Computed values

wurtzite ZnO, ruthenium on the zinc site, charge 0, spin 2, about Cs symmetry, nucleus: Ru with 4 O at 2.08 to 2.21 Å, part of the defect and with the most spin
functional: DD-PBE0 on HSE06 geometries
remark: not checked against measurements
e²Qq/h for ¹⁰¹Ru: -187 MHz